{"compound": "WAlLa2N5", "space_group": "P4/nmm", "method": "DFT (r2SCAN)", "calculated lowest direct bandgap [eV]": 1.35}
{"compound": "Ir5BaB3", "space_group": "P1", "method": "DFT (r2SCAN)", "net magnetization [Bohr magnetons per atom]": 0.0}